Computed values

Mn-Fe compound MnFe8 in R-3, rhombohedral, (10-11)-oriented surface by DFT-r2SCAN -> surface energy 2.33 J/m²
(3 1 -1)-oriented aluminum chloride surface in C2/m, monoclinic by r2SCAN+rVV10 -> surface energy 0.13 J/m²
(2 2 1)-oriented cubic perovskite NbSrO3 surface by DFT-r2SCAN -> surface energy 1.42 J/m²
Ti6TlBi in Pm-3, (312) surface by DFT-r2SCAN -> surface energy 1.63 J/m²
CuMg2InS4 (copper magnesium indium sulfide) in I-42m, tetragonal, (1 0 2)-oriented surface by r2SCAN+rVV10 -> surface energy 0.75 J/m²
Hf6N5 (hafnium nitride) in C2/m, monoclinic, (1 3 1)-oriented surface by DFT-PBEsol -> surface energy 1.72 J/m²
Y4Ga2O9 in P21/c, (011) surface by r2SCAN+rVV10 -> surface energy 1.44 J/m²
Mn-Co-Al compound Mn3Co4Al in I4/mmm, tetragonal, (1 1 2)-oriented surface by DFT-r2SCAN -> surface energy 2.32 J/m²